{"compound": "orthorhombic Ag3NbS2Se2", "space_group": "Cmm2", "method": "r²SCAN+rVV10", "slope of E_g versus pressure [meV/GPa]": -12.0, "theoretical bandgap volume deformation potential α_V [eV]": 0.31, "theoretical volume deformation potential of the minimum direct band gap [eV]": 0.28, "hydrostatic bulk modulus [GPa]": 25.9}
{"compound": "monoclinic Ba2O8Pt3", "space_group": "C2/m", "method": "DFT (r2SCAN)", "slope of E_g versus pressure [meV/GPa]": 10.9, "theoretical bandgap volume deformation potential α_V [eV]": -1.24, "theoretical volume deformation potential of the minimum direct band gap [eV]": -1.61, "hydrostatic bulk modulus [GPa]": 114}
{"compound": "rhombohedral lead zirconate", "space_group": "R-3", "measured": "PbZrO3 (orthorhombic (I), Pbam): bulk modulus 154 GPa (K0' fixed at 4, Birch-Murnaghan fit, X-ray diffraction)", "method": "r²SCAN+rVV10", "slope of E_g versus pressure [meV/GPa]": -4.0, "theoretical bandgap volume deformation potential α_V [eV]": 0.10, "hydrostatic bulk modulus [GPa]": 25.9}
{"compound": "monoclinic Mn(HSO4)2·H2O", "space_group": "P21/c", "method": "r²SCAN+U+rVV10", "slope of E_g versus pressure [meV/GPa]": 43.0, "theoretical bandgap volume deformation potential α_V [eV]": -1.25, "theoretical volume deformation potential of the minimum direct band gap [eV]": -1.02, "volume dependence of the magnetic moment, ∂ln m/∂ln V": 0.01, "hydrostatic bulk modulus [GPa]": 29.1}
{"compound": "triclinic C8H8ClN3S", "space_group": "P-1", "method": "r²SCAN+rVV10", "slope of E_g versus pressure [meV/GPa]": 0.1, "theoretical bandgap volume deformation potential α_V [eV]": 0.00, "theoretical volume deformation potential of the minimum direct band gap [eV]": 0.51, "hydrostatic bulk modulus [GPa]": 12.0}
{"compound": "PtS", "space_group": "P42/m", "method": "DFT (r2SCAN)", "slope of E_g versus pressure [meV/GPa]": 9.4, "theoretical bandgap volume deformation potential α_V [eV]": -1.49, "theoretical volume deformation potential of the minimum direct band gap [eV]": -1.72, "hydrostatic bulk modulus [GPa]": 159}
{"compound": "Ba2CoWO6", "space_group": "Fm-3m", "method": "r²SCAN+U", "slope of E_g versus pressure [meV/GPa]": -25.2, "theoretical bandgap volume deformation potential α_V [eV]": 3.57, "theoretical volume deformation potential of the minimum direct band gap [eV]": 3.13, "volume dependence of the magnetic moment, ∂ln m/∂ln V": -0.01, "hydrostatic bulk modulus [GPa]": 141}
{"compound": "rhombohedral Ba3O6RhY", "space_group": "R-3c", "method": "DFT (r2SCAN)", "slope of E_g versus pressure [meV/GPa]": 15.4, "theoretical bandgap volume deformation potential α_V [eV]": -1.68, "theoretical volume deformation potential of the minimum direct band gap [eV]": -1.88, "hydrostatic bulk modulus [GPa]": 109}
{"compound": "tetragonal Ag2NiS4V", "space_group": "P-42m", "method": "DFT (r2SCAN)", "slope of E_g versus pressure [meV/GPa]": -58.2, "theoretical bandgap volume deformation potential α_V [eV]": 1.81, "theoretical volume deformation potential of the minimum direct band gap [eV]": 1.64, "volume dependence of the magnetic moment, ∂ln m/∂ln V": 0.62, "hydrostatic bulk modulus [GPa]": 31.1}
{"compound": "CsPrZnTe3", "space_group": "Cmcm", "method": "r²SCAN+rVV10", "remark": "4f levels left out", "slope of E_g versus pressure [meV/GPa]": -115, "theoretical bandgap volume deformation potential α_V [eV]": 2.24, "theoretical volume deformation potential of the minimum direct band gap [eV]": 1.01, "hydrostatic bulk modulus [GPa]": 19.6}
{"compound": "orthorhombic AsRhV", "space_group": "Pnma", "method": "DFT (r2SCAN)", "slope of E_g versus pressure [meV/GPa]": -5.2, "theoretical bandgap volume deformation potential α_V [eV]": 0.88, "theoretical volume deformation potential of the minimum direct band gap [eV]": 0.29, "volume dependence of the magnetic moment, ∂ln m/∂ln V": 1.32, "hydrostatic bulk modulus [GPa]": 168}
{"compound": "monoclinic Al2O6SrTe", "space_group": "C2/c", "method": "DFT (r2SCAN)", "slope of E_g versus pressure [meV/GPa]": 10.6, "theoretical bandgap volume deformation potential α_V [eV]": -0.75, "theoretical volume deformation potential of the minimum direct band gap [eV]": -0.78, "hydrostatic bulk modulus [GPa]": 70.9}